| compound | case | method | remark | result |
|---|---|---|---|---|
| polar orthorhombic (Pca21) Hf0.5Zr0.5O2 with Y on 3.12% of the cation sites and P on 3.12% of the cation sites | stress-free, one quasi-random Hf15Zr15YPO64 cell, uniform polarization reversal with the polar and spacer layers swapping roles | r²SCAN+rVV10 | - | mean anion shift relative to the cation sublattice 0.523 Å; anion effective charge Z_eff averaged over its displacement -1.93 e |
| Rh(111) with F at the transition state for inward diffusion | the most weakly bound atom of an adsorbed layer of 5.3 F atoms/nm² (3 per cell), with the others left on the surface, between its most stable site on the surface and that 2.15 to 4.3 Å deep | rev-vdW-DF2 | - | largest F-induced displacement of a host atom (all F atoms in the cell combined) 1.38 Å; total host strain energy E_strain from all F atoms in the cell 5.18 eV |
| reaction Nb(CH3)* → Nb* + CH3* on Si-terminated NbSi2(10-12) precovered with 9.8 Si per nm² | cell cross-section 1.53 nm^2 | optB88-vdW//rev-vdW-DF2 | the same calculation in rev-vdW-DF2 missed its lab check on clean surfaces' barriers; the surface itself rearranges; the clean surface's value is doubtful | transition-state destabilization relative to the clean surface, both energies referenced to the gas (positive = less stable) -0.60 eV |
| reaction Mo((CH3)3CN)2Cl2* → Mo((CH3)3CN)Cl2* + (CH3)3CN* on Mo(110) precovered with 11.4 O per nm² | cell cross-section 1.75 nm^2 | harmonic transition-state theory on optB88-vdW//rev-vdW-DF2 | the same calculation in rev-vdW-DF2 missed its lab check on clean surfaces' barriers; the layer has a lower arrangement that the search missed; the layer rearranges into a higher form than its reference, and a lower one may exist; may be too fast, as any rise to the separated fragments isn't counted | log10(s_r) at 300 °C, with s_r the reactive sticking coefficient without blocking by the layer -0.1 |